Simulation summary

With r2SCAN, we obtain for a neutral oxygen vacancy in tetragonal ruthenium tantalum oxide (Ru$_2$TaO$_6$) in P4$_2$/mnm a change of the net moment by a vacancy of 0.62 μB. Calculations on a boron interstitial in tetragonal Ca$_2$Pd$_7$Al intermetallic in P4/mmm with r2SCAN yield a binding energy of one added B atom of 2.21 eV, a volume that one added B atom takes up of 7.2 Å³ and a change of the cell's net moment with one B atom added of 0.00 μB. Calculations on monoclinic CaLaGaHfO$_6$ in Pc with r2SCAN yield an energy of formation of -3.28 eV/atom. With the study of a defect (r2SCAN, against HSE06's band edges), we obtain for interstitial Cu in LuYAl2O6 in Pmc21 a defect's formation energy in mid-gap, under the growth that favours it of 6.31 eV and a mid-gap cost of interstitial Cu from its element of 6.31 eV. With r2SCAN+rVV10, we obtain for Ta4HgSe in Pmma a shear modulus of 56 GPa and a Young's modulus of 146 GPa. With r2SCAN+rVV10, we obtain for the (001) surface of Hf6Ga3Ge5Si2Te2 in I-4m2 a surface energy of 0.27 J/m2. Calculations on hexagonal sodium hafnium nitride (NaHf$_3$N$_4$) in P6$_3$mc with r2SCAN yield a shear modulus of 108 GPa and a Young's modulus of 265 GPa. Calculations on hexagonal tantalum vanadium nitride (Ta$_5$VN$_6$) in P-6m2 with r2SCAN yield a net moment of 0.00 μB/atom. With r2SCAN+U, we obtain for tetragonal copper magnesium vanadium oxide (CuMg$_{32}$V$_7$O$_{40}$) in P4/m (remark: the magnetic order is undecided) a largest atomic moment of 2.21 μB, a magnetisation of 0.03 T and a lead of parallel spins over the best other order of -35 meV per magnetic atom. With RPBE, we obtain for the (0001) surface plane of kagome CoSn (slab: large) an adsorption energy of H by RPBE of -0.86 eV, an adsorption energy of Cl by RPBE of -1.16 eV and an adsorption energy of H less that of Cl by RPBE of 0.30 eV. Calculations on the (310) surface of Ni4Pt5 in C2/m with r2SCAN yield a work function of 5.15 eV. With r2SCAN, we obtain for rhombohedral Ca$_3$TeO$_6$ in R-3 a density of 4.06 g/cm³, an energy above competing phases of -75 meV/atom and a cohesive energy of 5.18 eV/atom. Calculations on orthorhombic lutetium beryllium oxide (Lu$_2$BeO$_4$) in Pnma with HSE06 yield a calculated band gap of 5.46 eV. Calculations on the (001) surface plane of tetragonal scandium iridium silicide (ScIr$_2$Si$_2$) in I4/mmm with r2SCAN (remark: on (001), with the saddle 0.75 eV below the gas) yield a barrier to splitting gaseous H2O in r2SCAN of 0.00 eV. Calculations on the (100) surface of Li3Ti3V5Co8Si8 in Pmm2 (no spin) with r2SCAN yield a surface energy of 2.61 J/m2. Calculations on tetragonal Ca$_2$Lu$_3$GaSi$_2$O$_{12}$ in I4$_1$/acd with r2SCAN yield a net moment of 0.00 μB/atom.